InSnSb in P6$_3$mc by r²SCAN+rVV10 -> DOS(E$_F$) 0.36 per eV per atom